AlN:Sc (33.3 cat%), layered hexagonal structure with the layers fixed flat, wz (0001) in-plane lattice, ε∥ = -1%, 1 SQS, Al₃₂Sc₁₆N₄₈ | DFT-LDA (remark: not checked against measurements) | a-axis lattice parameter 3.213 angstrom | lattice constant c 4.446 angstrom